| Formula | Symmetry | System | Method | Remark | Result |
|---|---|---|---|---|---|
| WSi2 (tungsten disilicide) | I4/mmm | F diffusing interstitially | DFT-r2SCAN | not checked against measurements | migration barrier for 3D diffusion without ZPE correction 0.66 eV; ZPE-corrected migration barrier for 3D diffusion 0.65 eV |
| HfB2 | P6/mmm | N migration by the interstitial mechanism | r2SCAN+rVV10 on rescaled r2SCAN geometries | not checked against measurements; a lower path may have been missed | migration barrier for 3D diffusion without ZPE correction 1.45 eV; ZPE-corrected 3D migration barrier (ZPE from r2SCAN) 1.43 eV |
| RuO2 (ruthenium dioxide) | P42/mnm | Cl diffusing interstitially, in its equilibrium configuration Cl kicks out a host O atom and occupies its site | RPBE on rescaled r2SCAN geometries | not checked against measurements; run without spin, though r2SCAN would give the crystal moments; an unconverged hop may be higher; reaching this path from the most stable site may cost more | migration barrier for 3D diffusion without ZPE correction 1.07 eV; ZPE-corrected 3D migration barrier (ZPE from r2SCAN) 1.06 eV |
| NiAl (nickel monoaluminide) | Pm-3m | He diffusing interstitially | PBEsol on rescaled r2SCAN geometries | not checked against measurements | migration barrier for 3D diffusion without ZPE correction 0.05 eV; ZPE-corrected 3D migration barrier (ZPE from r2SCAN) 0.03 eV |
| VSi2 (vanadium disilicide) | P6222 | N diffusing interstitially | r2SCAN+rVV10 on rescaled r2SCAN geometries | not checked against measurements | migration barrier for 3D diffusion without ZPE correction 1.03 eV; ZPE-corrected 3D migration barrier (ZPE from r2SCAN) 0.99 eV |
| Ta | Im-3m | Br migration by the interstitial mechanism | RPBE on rescaled r2SCAN geometries | not checked against measurements | migration barrier for 3D diffusion without ZPE correction 0.62 eV; ZPE-corrected 3D migration barrier (ZPE from r2SCAN) 0.60 eV |
| PtAl2 (platinum dialuminide) | Fm-3m | S diffusing interstitially, in its equilibrium configuration S kicks out a host Pt atom and occupies its site | PBEsol on rescaled r2SCAN geometries | not checked against measurements; the lowest interstitial has a host atom off its site, which may take a high barrier to reach; in the undisturbed crystal it would dissolve less, bind to vacancies much more strongly and perhaps move faster | migration barrier for 3D diffusion without ZPE correction 2.33 eV; ZPE-corrected 3D migration barrier (ZPE from r2SCAN) 2.34 eV |
| TaB2 (tantalum diboride) | P6/mmm | C diffusing interstitially | PBEsol on rescaled r2SCAN geometries | not checked against measurements; the real crystal is probably full of vacancies, unlike this ideal one | migration barrier for 3D diffusion without ZPE correction 0.77 eV; ZPE-corrected 3D migration barrier (ZPE from r2SCAN) 0.72 eV |
| MoSi2 (molybdenum disilicide) | I4/mmm | P diffusing interstitially, P kicks out Si and takes its lattice site en route | RPBE on rescaled r2SCAN geometries | not checked against measurements | migration barrier for 3D diffusion without ZPE correction 1.41 eV; ZPE-corrected 3D migration barrier (ZPE from r2SCAN) 1.39 eV |
| Ti2CN | I41/amd | B diffusing interstitially | RPBE on rescaled r2SCAN geometries | not checked against measurements | migration barrier for 3D diffusion without ZPE correction 1.20 eV; ZPE-corrected 3D migration barrier (ZPE from r2SCAN) 1.19 eV |
| TiC (titanium carbide) | Fm-3m | I diffusing interstitially, in its equilibrium configuration I kicks out a host C atom and occupies its site | r2SCAN+rVV10 on rescaled r2SCAN geometries | not checked against measurements; the small cell strains the interstitial, raising its energy; the small cell strains the saddle, raising its energy; a lower path may have been missed | migration barrier for 3D diffusion without ZPE correction 5.91 eV; ZPE-corrected 3D migration barrier (ZPE from r2SCAN) 5.90 eV |
| RhAl (rhodium aluminide) | Pm-3m | S diffusing interstitially | r2SCAN+rVV10 on rescaled r2SCAN geometries | not checked against measurements; the small cell strains the interstitial, raising its energy; the small cell strains the saddle, raising its energy | migration barrier for 3D diffusion without ZPE correction 0.61 eV; ZPE-corrected 3D migration barrier (ZPE from r2SCAN) 0.59 eV |